Simulation summary

[r2SCAN] potassium [Im-3m]: DOS within ~0.2 eV of EF = 0.671 states/eV per atom, average vF = 9.069 10⁵ m/s